{"formula": "gas-phase dissociative ionization e⁻ + SiF3(NEt2) → SiF2(NEt2)⁺ + F + 2 e⁻", "xc": "CCSD(T)//ωB97X-D3(BJ)", "remark": "not checked against measurements", "thermochemical threshold at 0 K [eV]": 13.94}
{"formula": "gas-phase dissociative ionization e⁻ + AlMe2(CH2SiMe3) → AlMe2 + CH2SiMe3⁺ (rearranged) + 2 e⁻", "xc": "CCSD(T)//ωB97X-D3(BJ)", "remark": "not checked against measurements", "thermochemical threshold at 0 K [eV]": 10.14}
{"formula": "dissociation of an isolated PCl2(NiPr2) molecule into PCl(NiPr2) and Cl⁻ upon capture of a free electron", "xc": "PBE0-D3(BJ)//ωB97X-D3(BJ)", "remark": "not checked against measurements", "thermochemical threshold at 0 K [eV]": -0.03}
{"formula": "gas-phase dissociative ionization e⁻ + Co(MeCp)(chd) → Co(MeCp) + chd⁺ + 2 e⁻", "case": "chd: 1,3-cyclohexadiene", "xc": "PBE0-D3(BJ)//ωB97X-D3(BJ)", "remark": "not checked against measurements; the double hybrid and the other functionals disagree", "thermochemical threshold at 0 K [eV]": 10.31}
{"formula": "gas-phase dissociative ionization e⁻ + Pt(OH)(dmap) → Pt(OH)⁺ + dmap + 2 e⁻", "case": "dmap: 1-dimethylamino-2-propoxo", "xc": "r²SCAN-D4//ωB97X-D3(BJ)", "remark": "not checked against measurements", "thermochemical threshold at 0 K [eV]": 13.27}
{"formula": "gas-phase ion-pair formation e⁻ + TaMeCl4 → TaMeCl3⁺ + Cl⁻ + e⁻", "xc": "CCSD(T)//ωB97X-D3(BJ)", "remark": "not checked against measurements", "thermochemical threshold at 0 K [eV]": 7.13}
{"formula": "gas-phase ion-pair formation e⁻ + CuF(hfac) → Cu(hfac)⁺ + F⁻ + e⁻", "case": "hfac: hexafluoroacetylacetonato", "xc": "PBE0-D3(BJ)//ωB97X-D3(BJ)", "remark": "not checked against measurements", "thermochemical threshold at 0 K [eV]": 9.15}
{"formula": "gas-phase dissociative electron attachment e⁻ + Cu(OH)(iPr-amd) → Cu(OH) + iPr-amd⁻", "case": "iPr-amd: N,N'-diisopropylacetamidinato", "xc": "r²SCAN-D4//ωB97X-D3(BJ)", "remark": "not checked against measurements", "thermochemical threshold at 0 K [eV]": 1.29}
{"formula": "gas-phase dissociative ionization e⁻ + GeCl3(NMe2) → GeCl2(NMe2) + Cl⁺ + 2 e⁻", "xc": "CCSD(T)//ωB97X-D3(BJ)", "remark": "not checked against measurements", "thermochemical threshold at 0 K [eV]": 16.74}
{"formula": "gas-phase ion-pair formation e⁻ + SbH2(OSiMe3) → SbH(OSiMe3)⁺ + H⁻ + e⁻", "xc": "PBE0-D3(BJ)//ωB97X-D3(BJ)", "remark": "not checked against measurements", "thermochemical threshold at 0 K [eV]": 9.56}
{"formula": "the gas-phase dissociative ionization e⁻ + RuH(hfac)(CO)2 → RuH(hfac)(CO) + CO⁺ + 2 e⁻", "case": "hfac: hexafluoroacetylacetonato", "xc": "r²SCAN-D4//ωB97X-D3(BJ)", "remark": "not checked against measurements", "thermochemical threshold at 0 K [eV]": 16.45}
{"formula": "gas-phase ion-pair formation e⁻ + Co(CO)(NO)(NMe3) → Co(CO)(NO)⁻ + NMe3⁺ + e⁻", "xc": "PBE0-D3(BJ)//ωB97X-D3(BJ)", "remark": "not checked against measurements", "thermochemical threshold at 0 K [eV]": 7.28}
{"formula": "gas-phase dissociative ionization e⁻ + MnCp(CO)2(NCMe) → Mn(CO)2(NCMe) + Cp⁺ + 2 e⁻", "case": "NCMe: acetonitrile", "xc": "B2GP-PLYP-D3(BJ)//ωB97X-D3(BJ)", "remark": "not checked against measurements; the double hybrid and the other functionals disagree", "thermochemical threshold at 0 K [eV]": 13.78}
{"formula": "gas-phase dissociative ionization e⁻ + Co(CO)2(NO)(PMe3) → Co(CO)(NO)(PMe3)⁺ + CO + 2 e⁻", "xc": "B2GP-PLYP-D3(BJ)//ωB97X-D3(BJ)", "remark": "not checked against measurements; an electronic state is unsure", "thermochemical threshold at 0 K [eV]": 8.92}
{"formula": "dissociative ionization of gaseous Cr(C6H6)(CO)2 to Cr(CO)2⁺ + C6H6 + 2e⁻ by electron impact", "xc": "r²SCAN-D4//ωB97X-D3(BJ)", "remark": "not checked against measurements; a ground state's spin is unsure", "thermochemical threshold at 0 K [eV]": 8.47}
{"formula": "gas-phase ion-pair formation e⁻ + AlH2(NMe2) → AlH2⁻ + NMe2⁺ (rearranged) + e⁻", "xc": "r²SCAN-D4//ωB97X-D3(BJ)", "remark": "not checked against measurements", "thermochemical threshold at 0 K [eV]": 8.83}
{"formula": "gas-phase ion-pair formation e⁻ + GeCl3(OMe) → GeCl3⁻ + OCH3⁺ (rearranged) + e⁻", "xc": "CCSD(T)//ωB97X-D3(BJ)", "remark": "not checked against measurements", "thermochemical threshold at 0 K [eV]": 7.12}
{"formula": "gas-phase ion-pair formation e⁻ + Al(OH)(Me-amd)2 → Al(OH)(Me-amd)⁺ + Me-amd⁻ + e⁻", "case": "Me-amd: N,N'-dimethylacetamidinato", "xc": "r²SCAN-D4//ωB97X-D3(BJ)", "remark": "not checked against measurements", "thermochemical threshold at 0 K [eV]": 8.19}
{"formula": "e⁻ + Mg(OH)(Me-amd) → Me-amd⁻ + Mg(OH) DEA reaction of the free molecule", "case": "Me-amd: N,N'-dimethylacetamidinato", "xc": "B2GP-PLYP-D3(BJ)//ωB97X-D3(BJ)", "remark": "not checked against measurements", "thermochemical threshold at 0 K [eV]": 2.65}
{"formula": "the gas-phase dissociative electron attachment e⁻ + AsMe2(NHtBu) → AsMe(NHtBu)⁻ + CH3", "xc": "r²SCAN-D4//ωB97X-D3(BJ)", "remark": "not checked against measurements", "thermochemical threshold at 0 K [eV]": 1.76}
{"formula": "gas-phase ion-pair formation e⁻ + RhCp(PH3) → RhCp⁻ + PH3⁺ + e⁻", "xc": "CCSD(T)//ωB97X-D3(BJ)", "remark": "not checked against measurements; a ground state's spin is unsure", "thermochemical threshold at 0 K [eV]": 10.70}
{"formula": "gas-phase dissociative ionization e⁻ + SbMe2(NHtBu) → SbMe(NHtBu) + CH3⁺ + 2 e⁻", "xc": "ωB97M-V//ωB97X-D3(BJ)", "remark": "not checked against measurements", "thermochemical threshold at 0 K [eV]": 12.18}
{"formula": "gas-phase dissociative electron attachment e⁻ + SbCl3(SMe2) → SbCl2(SMe2)⁻ (as loosely held pieces) + Cl", "xc": "CCSD(T)//ωB97X-D3(BJ)", "remark": "not checked against measurements; a ground state's spin is unsure", "thermochemical threshold at 0 K [eV]": 1.48}
{"formula": "gas-phase dissociative ionization e⁻ + BPhCl2 → BPhCl⁺ + Cl + 2 e⁻", "xc": "B2GP-PLYP-D3(BJ)//ωB97X-D3(BJ)", "remark": "not checked against measurements", "thermochemical threshold at 0 K [eV]": 11.45}
{"formula": "the gas-phase dissociative ionization e⁻ + Ge(hmds)2 → Ge(hmds)⁺ + hmds + 2 e⁻", "case": "hmds: bis(trimethylsilyl)amido", "xc": "ωB97M-V//ωB97X-D3(BJ)", "remark": "not checked against measurements", "thermochemical threshold at 0 K [eV]": 9.23}
{"formula": "gas-phase dissociative ionization e⁻ + HfCl2(OiPr) → HfCl2⁺ + OiPr + 2 e⁻", "xc": "CCSD(T)//ωB97X-D3(BJ)", "remark": "not checked against measurements", "thermochemical threshold at 0 K [eV]": 13.01}
{"formula": "gas-phase dissociative ionization e⁻ + BMe2(dmp) → BMe(dmp)⁺ + CH3 + 2 e⁻", "case": "dmp: 3-dimethylaminopropyl", "xc": "r²SCAN-D4//ωB97X-D3(BJ)", "remark": "not checked against measurements", "thermochemical threshold at 0 K [eV]": 7.91}
{"formula": "gas-phase dissociative electron attachment e⁻ + AsMe2(SiMe3) → AsMe2 + SiMe3⁻", "xc": "PBE0-D3(BJ)//ωB97X-D3(BJ)", "remark": "not checked against measurements", "thermochemical threshold at 0 K [eV]": 2.06}
{"formula": "the gas-phase dissociative electron attachment e⁻ + Y(iPr)Cl2 → Y(iPr)Cl⁻ (rearranged) + Cl", "xc": "PBE0-D3(BJ)//ωB97X-D3(BJ)", "remark": "not checked against measurements", "thermochemical threshold at 0 K [eV]": 4.42}
{"formula": "gas-phase electron-impact dissociative ionization of Pt(CO)2·THF to neutral Pt(CO)2 + THF⁺, with 2 electrons outgoing", "case": "thf: tetrahydrofuran", "xc": "ωB97M-V//ωB97X-D3(BJ)", "remark": "not checked against measurements", "thermochemical threshold at 0 K [eV]": 9.50}
{"formula": "gas-phase dissociative ionization e⁻ + SeMe(OSiMe3) → SeMe + OSiMe3⁺ (rearranged) + 2 e⁻", "xc": "CCSD(T)//ωB97X-D3(BJ)", "remark": "not checked against measurements", "thermochemical threshold at 0 K [eV]": 8.89}
{"formula": "gas-phase dissociative ionization e⁻ + ZnCl2(NCMe) → ZnCl(NCMe) + Cl⁺ + 2 e⁻", "case": "NCMe: acetonitrile", "xc": "CCSD(T)//ωB97X-D3(BJ)", "remark": "not checked against measurements", "thermochemical threshold at 0 K [eV]": 17.58}